{"compound": "tetragonal Ag₄AuZn₄", "space_group": "I4/mmm, tetragonal", "method": "DFT (r2SCAN)", "11 component of the elastic stiffness tensor in Voigt notation [GPa]": 122, "12 component of the elastic stiffness tensor in Voigt notation [GPa]": 107, "13 component of the elastic stiffness tensor in Voigt notation [GPa]": 109, "33 component of the elastic stiffness tensor in Voigt notation [GPa]": 108, "44 component of the elastic stiffness tensor in Voigt notation [GPa]": 60.6, "66 component of the elastic stiffness tensor in Voigt notation [GPa]": 52.1}
{"compound": "monoclinic BaGaSb₃", "space_group": "Cc, monoclinic", "method": "r²SCAN+rVV10", "46 component of the elastic stiffness tensor in Voigt notation [GPa]": -2.8}
{"compound": "tetragonal FeNi₂PdN", "space_group": "P4/mmm, tetragonal", "method": "DFT (r2SCAN)", "11 component of the elastic stiffness tensor in Voigt notation [GPa]": 362, "12 component of the elastic stiffness tensor in Voigt notation [GPa]": 143, "13 component of the elastic stiffness tensor in Voigt notation [GPa]": 139, "33 component of the elastic stiffness tensor in Voigt notation [GPa]": 358, "44 component of the elastic stiffness tensor in Voigt notation [GPa]": 71.7, "66 component of the elastic stiffness tensor in Voigt notation [GPa]": 56.9}
{"compound": "tetragonal MnNi₂", "space_group": "I4₁/amd, tetragonal", "method": "DFT (r2SCAN)", "11 component of the elastic stiffness tensor in Voigt notation [GPa]": 233, "12 component of the elastic stiffness tensor in Voigt notation [GPa]": 158, "13 component of the elastic stiffness tensor in Voigt notation [GPa]": 136, "33 component of the elastic stiffness tensor in Voigt notation [GPa]": 244, "44 component of the elastic stiffness tensor in Voigt notation [GPa]": 124, "66 component of the elastic stiffness tensor in Voigt notation [GPa]": 140}